[r2SCAN+rVV10] MnNiV2O7 (C2, monoclinic), under uniaxial strain of -1.5% in the [001] direction (remark: not the ground state): largest spin moment on one atom = 4.149 μB
[HSE06] Cs5CoSeO2 (P4/mmm, tetragonal): largest spin moment on one atom = 1.912 μB
[MS2] OsTlBr6 (R-3m, rhombohedral), under uniaxial strain of +1.5% in the [11-20] direction: largest spin moment on one atom = 1.872 μB
[mTASK] RbCr5S8 (C2/m, monoclinic): largest spin moment on one atom = 3.412 μB
[PBEsol] Rb2FeF5 (P4/mmm), +1.5% uniaxial strain along [001] (remark: doubtful: the result may have an error that comes from the set-up or the analysis): largest spin moment on one atom = 3.823 μB [measured: unstrained Rb2FeF5 (Pnma): ordered moment 3.4 μB (for Fe, extrapolated to low temperature, non-collinear, neutron diffraction)]
[HSE06] Cr3AgSe8 (C2/m, monoclinic), (010)-layered antiferromagnetic order: largest spin moment on one atom = 3.221 μB
[PBEsol] Sr3PbCu2O6 (P1, triclinic), C2-type ordering (remark: doubtful): largest spin moment on one atom = 0.000 μB
[HISS] SrRuTeO6 (P312, trigonal): largest spin moment on one atom = 1.400 μB
[HSEsol] Tl4MoS4 (P-43m, cubic) (remark: doubtful): largest spin moment on one atom = 1.440 μB
[r2SCAN] beta-oxygen (O), biaxial ε∥ = -2%, (0001) plane: largest spin moment on one atom = 0.653 μB
[r2SCAN] Zn2NiO3 (P-3m1, trigonal): largest spin moment on one atom = 1.609 μB
[LDA] CsScMnI6 (P312), +3% biaxial strain in the (0001) plane, other dimensions held: largest spin moment on one atom = 4.543 μB
[r2SCAN0] RbRuO3 (P2_1/c, monoclinic), fixed KRuO3 cell (remark: doubtful): largest spin moment on one atom = 0.672 μB
[PBEsol] RuNi2Ga (P4/mmm, tetragonal), fixed FeNi2Ga cell (remark: doubtful): largest spin moment on one atom = 0.001 μB
[PBEsol] Zn2MnWO6 (P21/c): largest spin moment on one atom = 4.256 μB
[r2SCAN] YMn3Al3GaO12 (R-3, rhombohedral), parallel spins: largest spin moment on one atom = 3.283 μB